Simulation summary

the gas-phase reaction Rh(MeCp)(cod) + NH3 → Rh(NH2)(cod) + MeCpH (cod: 1,5-cyclooctadiene) was studied in r2SCAN-D4//PBE0-D3(BJ) (remark: not checked against measurements; the saddle lies below the separated products; the barrier from the reactants' complex may be much higher), where its apparent enthalpy barrier of the single step at 298 K, relative to infinitely separated reactants equals 122.8 kJ/mol. Within PBE0-D3(BJ), the gas-phase reaction Cu(dmap)2 + H2O → Cu(OH)(dmap) + Hdmap (dmap: 1-dimethylamino-2-propoxo) (remark: not checked against measurements; the saddle lies below the separated products; the barrier from the reactants' complex may be much higher) is found to have an apparent enthalpy barrier of the single step at 298 K, relative to infinitely separated reactants of 1.5 kJ/mol and an entropy of activation at 298 K and 1 bar (elementary step, from separated reactants) of -160 J/(mol K). Within PBE0-D3(BJ)//ωB97X-D3(BJ), the gas-phase ligand exchange SiCl4 + BH3 → SiHCl3 + BH2Cl (remark: not checked against measurements) is found to have a 298 K activation enthalpy for the singlet channel measured from the separated-reactant asymptote of 36.8 kJ/mol. Within r2SCAN-D4//ωB97X-D3(BJ), the gas-phase reaction H2O + cyclo[OSiH2OSiH2OSiH2OSiH2] → HOSiH2OSiH2OSiH2OSiH2OH (second reactant: a molecular model of a siloxane ring of four Si; surface modeled: silica) (remark: not checked against measurements) is found to have a 298 K activation enthalpy for the singlet channel measured from the separated-reactant asymptote of 96.9 kJ/mol. the gas-phase reaction NH3 + Si(CH3)(OSiH3)3 → CH4 + Si(NH2)(OSiH3)3 (second reactant: a molecular model of a methyl; surface modeled: a low-k organosilicate) was studied in PW6B95-D3(BJ)//ωB97X-D3(BJ) (remark: not checked against measurements), where its 298 K activation enthalpy for the singlet channel measured from the separated-reactant asymptote equals 203.6 kJ/mol. Within ωB97M-V//ωB97X-D3(BJ), the protonolysis reaction Al(CH3)2Cl(g) + HI(g) → Al(CH3)2I(g) + HCl(g) (remark: this method missed its lab check on activation energies; the saddle lies below the separated products) is found to have a 298 K activation enthalpy for the singlet channel measured from the separated-reactant asymptote of 2.1 kJ/mol. Within ωB97M(2)//PBE0-D3(BJ), the gas-phase reaction V(OiPr)4 + NH3 → V(NH2)(OiPr)3 + iPrOH (remark: not checked against measurements; the barrier from the reactants' complex may be much higher) is found to have an apparent enthalpy barrier of the single step at 298 K, relative to infinitely separated reactants of 66.9 kJ/mol. Within ωB97M-V//PBE0-D3(BJ), the gas-phase reaction BH2(OiPr) → BH + iPrOH (remark: not checked against measurements; the saddle lies below the separated products) is found to have a Δ‡H at 298 K (one step) of 453.4 kJ/mol, a ΔG^‡ for one step at 298 K, 1 bar of 450 kJ/mol, a ΔG^‡ for one step at 500 K, 1 bar of 447 kJ/mol and a ΔG^‡ for one step at 700 K, 1 bar of 444 kJ/mol. Within r2SCAN-D4//PBE0-D3(BJ), the gas-phase reaction Zr(OiPr)4 + H2S → Zr(OiPr)3(SH) + iPrOH (remark: not checked against measurements; the saddle lies below the separated products; the barrier from the reactants' complex may be much higher) is found to have an apparent enthalpy barrier of the single step at 298 K, relative to infinitely separated reactants of -6.2 kJ/mol. the gas-phase abstraction Ni(EtCp)2 + OH → Ni(cyclo[C(CHCH3)CHCHCHCH])(EtCp) + H2O was studied in PW6B95-D3(BJ)//ωB97X-D3(BJ) (remark: the same calculation in ωB97M-V missed its lab check on activation energies), where its enthalpy barrier at 298 K with respect to the free reactants on the doublet potential energy surface equals -27.1 kJ/mol. Within ωB97M-V//PBE0-D3(BJ), the gas-phase reaction Al(iPr)3 + H2O → Al(iPr)2(OH) + C3H8 (remark: not checked against measurements; the reactants first form a complex; the barrier from the reactants' complex may be much higher) is found to have an apparent enthalpy barrier of the single step at 298 K, relative to infinitely separated reactants of -21.6 kJ/mol, a single-step activation free energy from separated reactants at 298 K and 1 bar of 29 kJ/mol, a single-step activation free energy from separated reactants at 500 K and 1 bar of 63 kJ/mol and a single-step activation free energy from separated reactants at 700 K and 1 bar of 97 kJ/mol. Within r2SCAN-D4//ωB97X-D3(BJ), the gas-phase reaction between GeCl4 and SiF2 yielding the insertion product GeCl3SiClF2 (remark: the same calculation in ωB97M-V missed its lab check on activation energies) is found to have a 298 K activation enthalpy for the singlet channel measured from the separated-reactant asymptote of 26.8 kJ/mol. Within r2SCAN-D4//ωB97X-D3(BJ), the gas-phase ligand exchange NbBr5 + SiH2Cl2 → NbBr4Cl + SiH2BrCl (remark: not checked against measurements) is found to have a 298 K activation enthalpy for the singlet channel measured from the separated-reactant asymptote of 71.9 kJ/mol. the gas-phase reaction Ta(NEt)(OtBu)3 → Ta(NEt)(OH)(OtBu)2 + Me2C=CH2 was studied in PBE0-D3(BJ) (remark: not checked against measurements), where its Δ‡H at 298 K (one step) equals 229.5 kJ/mol and its ΔS^‡ for one step at 298 K, 1 bar equals 12 J/(mol K). the gas-phase reaction MoOF4 + Si(OOH)(OSiH3)3 → MoO(OOSi(OSiH3)3)F3 + HF (second reactant: a molecular model of a hydroperoxide; surface modeled: silica) was studied in PBE0-D3(BJ)//ωB97X-D3(BJ) (remark: not checked against measurements; another of the model's groups binds in the highest saddle, which may lie too low), where its 298 K activation enthalpy for the singlet channel measured from the separated-reactant asymptote equals 25.5 kJ/mol. the gas-phase reaction AlH2(OEt) → AlH3 + MeCHO was studied in CCSD(T)//PBE0-D3(BJ) (remark: not checked against measurements; the saddle lies below the separated products), where its Δ‡H at 298 K (one step) equals 155.1 kJ/mol. the gas-phase reaction SeH(NMe2) → Se + HNMe2 was studied in PBE0-D3(BJ) (remark: not checked against measurements; the products need a change of spin), where its Δ‡H at 298 K (one step) equals 133.5 kJ/mol and its ΔS^‡ for one step at 298 K, 1 bar equals -3 J/(mol K). the metathesis reaction SiBr4 + BH3 → SiHBr3 + BH2Br in the gas phase was studied in PBE0-D3(BJ)//ωB97X-D3(BJ) (remark: not checked against measurements), where its 298 K activation enthalpy for the singlet channel measured from the separated-reactant asymptote equals 32.9 kJ/mol. the gas-phase conversion of TaCl5 to Ta(SiHCl2)Cl4 via silylation by SiH2Cl2 with release of HCl was studied in PW6B95-D3(BJ)//ωB97X-D3(BJ) (remark: not checked against measurements), where its 298 K activation enthalpy for the singlet channel measured from the separated-reactant asymptote equals 140.5 kJ/mol. Within CCSD(T)//PBE0-D3(BJ), the gas-phase reaction SiH3(NSi2H6) + NH3 → SiH2(NH2)(NSi2H6) + H2 (NSi2H6: disilylamido) (remark: not checked against measurements; the barrier from the reactants' complex may be much higher) is found to have an apparent enthalpy barrier of the single step at 298 K, relative to infinitely separated reactants of 150.1 kJ/mol. Within r2SCAN-D4//PBE0-D3(BJ), the gas-phase reaction Se(OMe)2 + NH3 → Se(NH2)(OMe) + MeOH (remark: not checked against measurements; the barrier from the reactants' complex may be much higher) is found to have an apparent enthalpy barrier of the single step at 298 K, relative to infinitely separated reactants of 109.7 kJ/mol. Within ωB97M-V//ωB97X-D3(BJ), the abstraction ScCl3(g) + SiH3(g) → ScCl2(g) + SiH3Cl(g) (remark: this method missed its lab check on activation energies; the saddle lies below the separated products) is found to have an enthalpy barrier at 298 K with respect to the free reactants on the doublet potential energy surface of -26.4 kJ/mol. the gas-phase reaction TaCl4(NEtMe) → TaHCl4 + MeN=CHMe was studied in ωB97M-V//PBE0-D3(BJ) in PySCF (remark: not checked against measurements; the saddle lies below the separated products), where its Δ‡H at 298 K (one step) equals 153.0 kJ/mol. Within r2SCAN-D4//ωB97X-D3(BJ), the gas-phase reaction CH3CH2OH + cyclo[NHSiH2NHSiH2] → CH3CH2OSiH2NHSiH2NH2 (second reactant: a molecular model of a silazane ring of two Si; surface modeled: silicon nitride) (remark: not checked against measurements; a structure keeps a stray imaginary mode) is found to have a 298 K activation enthalpy for the singlet channel measured from the separated-reactant asymptote of 19.9 kJ/mol. the gas-phase reaction PH2(NEtMe) → PH + HNEtMe was studied in ωB97M(2)//PBE0-D3(BJ) (remark: not checked against measurements; the products need a change of spin), where its Δ‡H at 298 K (one step) equals 214.7 kJ/mol. Within r2SCAN-D4//ωB97X-D3(BJ), the gas-phase reaction CoCp(CO) + Si(CH3)(OSiH3)3 → Co(Si(OSiH3)3)(CH3)Cp(CO) (second reactant: a molecular model of a methyl; surface modeled: a low-k organosilicate) (remark: not checked against measurements; another of the model's groups binds in the highest saddle, which may lie too low) is found to have a 298 K activation enthalpy for the singlet channel measured from the separated-reactant asymptote of 20.1 kJ/mol. the gas-phase reaction InI3 + HF → InFI2 + HI was studied in ωB97M-V (remark: not checked against measurements; the saddle lies below the separated products; the barrier from the reactants' complex may be much higher), where its apparent enthalpy barrier of the single step at 298 K, relative to infinitely separated reactants equals 44.7 kJ/mol, its single-step activation free energy from separated reactants at 298 K and 1 bar equals 83 kJ/mol, its single-step activation free energy from separated reactants at 500 K and 1 bar equals 110 kJ/mol, its single-step activation free energy from separated reactants at 700 K and 1 bar equals 137 kJ/mol and its entropy of activation at 298 K and 1 bar (elementary step, from separated reactants) equals -128 J/(mol K). the gas-phase reaction MoOF4 + HOSiH2OSiH2OH → Mo(OSiH2OSiH2OH)(OH)F4 (path: proton relay through the neighboring OH; second reactant: a molecular model of a pair of neighbouring silanols; surface modeled: silica) was studied in PBE0-D3(BJ)//ωB97X-D3(BJ) (remark: not checked against measurements; the direct proton transfer may be lower), where its 298 K activation enthalpy for the singlet channel measured from the separated-reactant asymptote equals 40.3 kJ/mol. Within r2SCAN-D4//PBE0-D3(BJ), the gas-phase reaction AlHF2 → AlF + HF (remark: the same calculation in ωB97M-V missed its lab check on main-group barriers) is found to have a one-step enthalpy of activation, 298 K of 297.5 kJ/mol. the gas-phase reaction HfCp2Cl2 + Si(OH)(CH3)(OSiH3)2 → Hf(OSi(CH3)(OSiH3)2)Cp2Cl + HCl (second reactant: a molecular model of a silanol beside a methyl; surface modeled: a low-k organosilicate) was studied in r2SCAN-D4//ωB97X-D3(BJ) (remark: not checked against measurements; the saddle lies below the separated products), where its 298 K activation enthalpy for the singlet channel measured from the separated-reactant asymptote equals -13.1 kJ/mol. Within ωB97M-V//ωB97X-D3(BJ), the gas-phase conversion of MoO2Br2 to MoO2(SiCl3)Br via silylation by SiHCl3 with release of HBr (remark: not checked against measurements) is found to have a 298 K activation enthalpy for the singlet channel measured from the separated-reactant asymptote of 175.1 kJ/mol. the gas-phase reaction HCOOH → CO2 + H2 was studied in PBE0-D3(BJ) (remark: the same calculation in ωB97M-V missed its lab check on main-group barriers), where its one-step enthalpy of activation, 298 K equals 274.1 kJ/mol and its activation entropy ΔS‡ at 298 K, 1 bar, one step equals -1 J/(mol K).